We ran PBEsol on InAg2TlCl6 [R-3] and found that its electron effective mass m* is 0.54 m_e.
When LaBaNO [R3m] is calculated with mBJ, the electron effective mass m* is 0.72 m_e.
When LiKO [I4/mmm] is calculated with LDA, the electron effective mass m* is 0.48 m_e.
When CdCs2O2 [I4/mmm] is calculated with PBEsol, the electron effective mass m* is 0.63 m_e.
We ran LDA on Y2Cl2I3Br [P1] (remark: doubtful) and found that its electron effective mass m* is 1.13 m_e.
We ran r2SCAN on Li2KCs3P2 [Pm] and found that its electron effective mass m* is 0.26 m_e.
When AlZn2NaS4 [I-42m] is calculated with vdW-DF3-opt2, the electron effective mass m* is 0.21 m_e.
We ran r2SCAN on Be2Sn2P3Bi [C2] and found that its electron effective mass m* is 0.49 m_e.